Calculated properties

At the DD-PBE0 on HSE06 geometries level, As on N's site in wurtzite AlN in P63mc (charge +3, spin 1/2, about C1 symmetry, nucleus: Al with 3 N at 1.82 to 1.85 Å and 1 As at 2.51 Å, 2.51 Å from the atom with the most spin) shows a quadrupole coupling eQVzz/h of ²⁷Al of 21.6 MHz and a net spin on the atom (in its Voronoi cell) of 0.055 electrons. At the r2SCAN on HSE06 geometries level, a vacancy of Al next to a vacancy of O in theta-Al2O3 in C2/m (charge -2, spin 1/2, on the Al site with 4 O at a mean 1.77 Å and the O site with 3 Al at a mean 1.83 Å, about Cs symmetry, nucleus: Al with 5 O at 1.85 to 1.99 Å, with the most spin, mean of 2 alike) shows a quadrupole coupling eQVzz/h of ²⁷Al of 5.29 MHz and a net spin on the atom (in its Voronoi cell) of 0.302 electrons.